Q: What does PBEsol on HSE06 geometries give for a Mo<sub>i</sub> center in hexagonal GaN (charge +1, spin 1/2, about C3v symmetry, nucleus: Ga with 4 N at 1.82 to 2.20 Å and 1 Mo at 2.30 Å, 2.3 Å from the atom with the most spin, mean of 3 alike) (remark: the isotropic part lacks core polarization)?
A: The Fermi contact term for ⁶⁹Ga is -56.0 MHz and the ⁶⁹Ga anisotropic hyperfine parameter b (A∥ = a + 2b) is 1.98 MHz.